First-principles data

Pb$_4$SnS$_2$Se$_3$ in R$\bar{3}$m, No. 166 was studied in DFT-r2SCAN, where its calculated band-gap energy equals 0.43 eV.
Within DFT-PBEsol, a (100) slab of Sc$_6$GeTe$_5$ in C2/m, No. 12 (10.0 Å thick film) is found to have a calculated band-gap energy of 0.00 eV.